DFT results

compound; space group; method; r2SCAN band gap with spin-orbit coupling [eV]
Pa2MgSb2N2; C2/m; r2SCAN+SOC; 0.14
LaAg3F12; R-3c; r2SCAN+SOC; 1.97
Bi2Se2IBr; P3m1; r2SCAN+SOC; 0.65
Sr2ScTaS6; P21/c; r2SCAN+SOC; 1.15
KSb3O5; P21/c; r2SCAN+SOC; 3.46
Mg(H2SO4)2(HSO4)2; P21/c; r2SCAN+SOC; 7.04
CdZnGe2As4; I-4; r2SCAN+SOC; 0.25
LiCe2N3; Immm; r2SCAN+SOC; 1.20
LiRhP2O7; P21; r2SCAN+SOC; 1.93
Li5TcN4; Pmmn; r2SCAN+SOC; 2.61
Ba2OBr2; Ibam; r2SCAN+SOC; 3.52
LiCa2NpN4; I4/mmm; r2SCAN+SOC; 0.14
cubic perovskite potassium calcium trichloride; -; r2SCAN+SOC; 5.54
C9H8BrN3O; P-1; r2SCAN+SOC; 3.37
NH4NaPO3F·H2O; Pc; r2SCAN+SOC; 5.72
C15H16Cl4S2Sn; C2/c; r2SCAN+SOC; 1.98
MgIn2HfO6; R3; r2SCAN+SOC; 3.23
Pa2O4S; R-3m; r2SCAN+SOC; 1.20
Cs6SrBr8; R-3; r2SCAN+SOC; 4.70
Ba5Si2N6; C2/c; r2SCAN+SOC; 1.34
CuScSnS3; Cmcm; r2SCAN+SOC; 1.00
CaBrCl; P3m1; r2SCAN+SOC; 5.27
C19H15OP; P-1; r2SCAN+SOC; 2.36
Ba2LaGaS5; Cmc21; r2SCAN+SOC; 1.81